DFT results

compound  space group  system  functional  result
AgCu₃Ba₂O₄  C2/m, #12  +1% uniaxial strain along [010]  r2SCAN  distance from silver to the furthest atom in its first coordination sphere 2.091 Å; average lateral strain -0.255 %
AgCsAsCl₆  C2, #5  -0.5% uniaxial strain along [001]  r2SCAN  distance from silver to the furthest atom in its first coordination sphere 2.497 Å